DFT results

- the aqueous cleavage of the Si-H bond of SiH2(SiH3)-H (a cluster model of silicon) by water, 3 further explicit waters, in pure water, an alternative to the lowest path found, associative path: LC-ωPBE-D3(BJ)/SMD//B3LYP-D4 (remark: this method missed its lab check) ΔG‡(25 °C, largest rise from reactants or any earlier minimum) 135.4 kJ/mol
- protolytic elimination of HCl from MoOCl4 + HCOOH to form MoO(HCOO)Cl3 in the gas phase: ωB97M-V//ωB97X-D3(BJ) Eckart tunneling correction factor for the highest transition state at 100 °C 1, Eckart tunneling correction factor for the highest transition state at 200 °C 1, Eckart tunneling correction factor for the highest transition state at 300 °C 1, Eckart tunneling correction factor for the highest transition state at 400 °C 1
- acetylacetone (enol) adsorbed on α-cristobalite SiO2(101) with 4.9 F per nm², molecularly adsorbed at 0.61 per nm²: r²SCAN+rVV10 Bader net charge on the adsorbed molecule or its fragments 0.02 e, ΔE_vac on adsorption -0.60 eV
- polar orthorhombic (Pca21) HfO2 with Sn on 6.25% of the cation sites, stress-free, one quasi-random Hf30Sn2O64 cell, uniform polarization reversal with the polar and spacer layers swapping roles: r²SCAN+rVV10 (remark: not checked against measurements) polarisation switching barrier 69.7 meV per formula unit, energy offset of the reversed-polarization state from the starting state, without dopant migration 0.0 meV per formula unit, switched charge density along c divided by two (Ps) 52.7 μC/cm²